DFT results

monoclinic Rh1 Ta1(001) surface [P2/m], 11.3 Å thick | r2SCAN+SOC | DOS near E<sub>F</sub> (about ±0.2 eV) 0.694 states/eV per atom
WPt2Ge3 [Pmc21], (010) surface, 9.3 Å film | HSE12s | DOS near E<sub>F</sub> (about ±0.2 eV) 0.481 states/eV per atom
trigonal Au2 Ga2 Sn1 Sr1(11-20) surface [P-3m1], 9.0 Å thick | DFT (PBEsol) | DOS near E<sub>F</sub> (about ±0.2 eV) 0.434 states/eV per atom
Ir8 Mg1, (110) surface slab, ~12 Å thick ({100} of the parent cubic lattice), outermost Ir replaced by Co | HISS | DOS near E<sub>F</sub> (about ±0.2 eV) 0.249 states/eV per atom | spin polarisation of the electronic states near the Fermi level 21.45 % | largest on-site spin moment 2.433 μ_B
Cu1 Hf1 Pt2, (100) surface slab, t<sub>film</sub> ≈ 8 Å, surface ∥ parent {110}_tet, Ag replacing the outermost Cu | r2SCAN meta-GGA | DOS near E<sub>F</sub> (about ±0.2 eV) 0.733 states/eV per atom
tetragonal Ca1 Ge2 Ni1 Si1(100) surface [I4mm], 8.4 Å thick | vdW-DF-cx | DOS near E<sub>F</sub> (about ±0.2 eV) 0.449 states/eV per atom
rhombohedral Mo2 Ta5(0001) surface [R-3m], 6.5 Å thick | r2SCAN meta-GGA | DOS near E<sub>F</sub> (about ±0.2 eV) 1.484 states/eV per atom
tetragonal ordered Ta<sub>0.8</sub>Nb<sub>0.2</sub>(001) surface [I4/m], 9.8 Å thick | DFT (PBEsol) | DOS near E<sub>F</sub> (about ±0.2 eV) 0.810 states/eV per atom
BaMg2AuZn [I4mm], (100) surface, 6.7 Å film | DFT (PBEsol) (remark: doubtful) | DOS near E<sub>F</sub> (about ±0.2 eV) 0.691 states/eV per atom
tetragonal Rh8 Ti1(110) surface [I4/mmm], 11.4 Å thick | DFT (PBEsol) | DOS near E<sub>F</sub> (about ±0.2 eV) 1.426 states/eV per atom
BaCd [Pm-3m] | DFT-LDA | DOS near E<sub>F</sub> (about ±0.2 eV) 0.746 states/eV per atom | Fermi-surface average of v<sub>F</sub> 6.027 10⁵ m/s
TaCo3 [I4/mmm], (100) surface, 7.2 Å film | HISS | DOS near E<sub>F</sub> (about ±0.2 eV) 0.209 states/eV per atom | spin polarisation of the electronic states near the Fermi level -6.21 % | largest on-site spin moment 1.900 μ_B
tetragonal C1 Ge2(110) surface [I4<sub>1</sub>/amd], 3.7 Å thick | rMS-RPBEl | DOS near E<sub>F</sub> (about ±0.2 eV) 0.564 states/eV per atom
trigonal Cr4 Mo3 V2(10-10) surface [P-3m1], 14.5 Å thick | HSE06 hybrid DFT | DOS near E<sub>F</sub> (about ±0.2 eV) 0.434 states/eV per atom
D019 WIr<sub>3</sub>(10-10) surface, 4.8 Å thick | DFT-LDA (remark: doubtful) | DOS near E<sub>F</sub> (about ±0.2 eV) 1.070 states/eV per atom
FeCuO [P4/nmm], sheet, 1 layer | rVV10 (remark: not the ground state) | DOS near E<sub>F</sub> (about ±0.2 eV) 0.804 states/eV per atom | spin polarisation of the electronic states near the Fermi level -53.15 % | largest on-site spin moment 2.902 μ_B
orthorhombic B4 Zr3(100) surface [Immm], 8.0 Å thick | r2SCAN+rVV10 | DOS near E<sub>F</sub> (about ±0.2 eV) 0.442 states/eV per atom
monoclinic Co1 Ta1 Te2 [P2<sub>1</sub>/c], two-dimensional (2D) nanosheet, 2-layer stack | HSEsol | DOS near E<sub>F</sub> (about ±0.2 eV) 0.149 states/eV per atom
Hf2CuGe, (010) film, about 8 Å thick (on the ordered crystal's own axes), with Ni for the outermost Cu | HSE06 hybrid DFT | DOS near E<sub>F</sub> (about ±0.2 eV) 0.434 states/eV per atom
tetragonal La1 Ru1 Sn3 [I4mm] | DFT-LDA | DOS near E<sub>F</sub> (about ±0.2 eV) 0.435 states/eV per atom
PdAu6In2 [C2/m], (010) surface, 4.1 Å film | r2SCAN meta-GGA (remark: doubtful: the cells may differ in a second way, such as a distortion that only some of them made, so their differences needn't come from the stated change) | DOS near E<sub>F</sub> (about ±0.2 eV) 0.243 states/eV per atom
monoclinic Ce1 Ru1 Sn1 [C2/m] | DFT-LDA (remark: doubtful: the average over energy may be far from the value at the Fermi level itself, and can even change the other way) | DOS near E<sub>F</sub> (about ±0.2 eV) 1.273 states/eV per atom
SrZn, (001) film, about 12 Å thick | HSE06 hybrid DFT | DOS near E<sub>F</sub> (about ±0.2 eV) 0.674 states/eV per atom
tetragonal ordered W<sub>0.1</sub>Mo<sub>0.9</sub>(101) surface [P4/mmm], 9.2 Å thick | HSE06 hybrid DFT (remark: doubtful) | DOS near E<sub>F</sub> (about ±0.2 eV) 0.634 states/eV per atom
hexagonal Ga3 Ni1 Sn2 Y3 [P-62m] | SOGGA | DOS near E<sub>F</sub> (about ±0.2 eV) 0.483 states/eV per atom
tetragonal Au1 La1 Pd1 Sn2(100) surface [P4/nmm], 9.2 Å thick | HSE12 | DOS near E<sub>F</sub> (about ±0.2 eV) 0.417 states/eV per atom
monoclinic Au1 V1(010) surface [P2<sub>1</sub>/m], 6.9 Å thick | DFT (PBEsol) | DOS near E<sub>F</sub> (about ±0.2 eV) 0.947 states/eV per atom
orthorhombic Sc1 Ti3(001) surface [Pmmn], 10.4 Å thick | DFT-LDA | DOS near E<sub>F</sub> (about ±0.2 eV) 1.577 states/eV per atom
orthorhombic Co5 Mo1 Ti6(001) surface [Immm], 12.6 Å thick | DFT (PBEsol) | DOS near E<sub>F</sub> (about ±0.2 eV) 0.765 states/eV per atom | largest on-site spin moment 0.000 μ_B
tetragonal Sr4 Zn1(101) surface [I4/m], 3.7 Å thick | BEEF-vdW | DOS near E<sub>F</sub> (about ±0.2 eV) 1.275 states/eV per atom
monoclinic C4 Hf1 Mo1 Nb2 [C2/m] | DFT-LDA | DOS near E<sub>F</sub> (about ±0.2 eV) 0.431 states/eV per atom
orthorhombic N1 Ti2 Zn1(001) surface [Cmcm], 6.2 Å thick | MS-B86bl | DOS near E<sub>F</sub> (about ±0.2 eV) 0.702 states/eV per atom